When SiH3Cl adsorbed on methylated amorphous SiO2 (a model of SiOCH), with 2.8 Si-CH3 and 1.4 OH per nm² (1.45 nm² cell) is calculated with r2SCAN+rVV10 (remark: not checked against measurements; one patch of a glass that a learned potential made; the slab may have a lower form), the molecular adsorption energy (negative if bound) is -0.42 eV.